Calculated properties

[r²SCAN] Mo2FeNi3Si3 in Pnma, orthorhombic: volume = 12 Å3/atom
[r2SCAN+rVV10] Fe3Co2Ir in P-3m1: volume = 12 Å3/atom
[r²SCAN] Ti2W5Fe6 in R-3m, rhombohedral: volume = 14 Å3/atom
[r2SCAN+rVV10] Bi2Ni2S5 in P6_3/mmc, hexagonal: volume = 21 Å3/atom